DFT results

According to mBEEF, P substituting for As in beta-As2Te3 (R-3m) (1 in 14) (remark: doubtful: it includes the strain energy of another functional's geometry) has a substitutional energy of 0.60 eV. At the r2SCAN meta-GGA level, TaNb3Se8 (tantalum niobium selenide) (P-3m1) (remark: doubtful: it includes the strain energy of another functional's geometry) shows an enthalpy of mixing ΔH_mix from the P-3m1 end members TaSe2 and NbSe2 of -1.969 meV per atom. At the TM level, Sb substituting for Pt in fluorite-type PtAl2 (Fm-3m) (1 in 16) shows a N(E) within ~0.4 eV of EF of 0.366 states/eV per atom. According to SevenNet-l3i5 (machine-learned potential), BaIr4Si4 (I4/m) has a ΔEf of -0.77 eV per atom. According to r2SCAN meta-GGA, substitutional tantalum on the germanium site (Ta(Ge)) in spinel Ni2GeO4 (site fraction 1/4) has a lattice parameter a of 8.306 Å, a ⟨dNN⟩ (dopant site, 4-fold coordination) of 1.868 Å and a per-atom volume change ΔV/V0 of 3.087 %. At the DFT (PBEsol) level, BeAg2I4 (beryllium silver iodide) (I-42m) shows a min. optical phonon freq. at Γ (imag. as negative) of 30.10 cm^-1. According to r2SCAN+SOC, substitutional titanium on the platinum site (Ti(Pt)) in 1T-PtTe2 (doped with 16.7% titanium) has a N(E) within ~0.4 eV of EF of 0.394 states/eV per atom, a total spin moment ms of the cell of 0.569 Bohr magnetons, a maximum spin magnetic moment on a single atom of 0.536 Bohr magnetons and a largest magnitude of the atomic orbital moment μL of 0.012 Bohr magnetons. At the HSE06 hybrid DFT level, the (001) surface of AgAs2 (silver arsenide) (P2_1/c) (7.7 Å thick film) (remark: doubtful: it includes the strain energy of another functional's geometry) shows a specific surface energy of 0.88 J m⁻². At the r2SCAN meta-GGA level, the (110) surface of Nb3Ru4Al (P4/mmm) (4.3 Å film) shows a specific surface energy of 2.22 J m⁻². According to HSE06 hybrid DFT, a slab model of the (11-20) surface of BaAgSi (barium silver silicide) (approximately 11 Å thick, indexed in the ordered unit cell, with Au on the outermost Ag sites) has a N(E) within ~0.2 eV of EF of 0.649 states/eV per atom. According to PBEsol+U, LaCrCl6 (lanthanum chromium chloride) (Fm-3m) has a net magnetic moment μ of 0.38 μB/atom. According to r2SCAN meta-GGA, the (110) surface of Hg2SSe (I-42d) (6.4 Å film) has an average nearest-neighbor distance ⟨dNN⟩ of 2.533 Å, a slab thickness d between the centres of the outermost atoms of 4.766 Å and a minimum atomic pair distance r_min of 2.480 Å.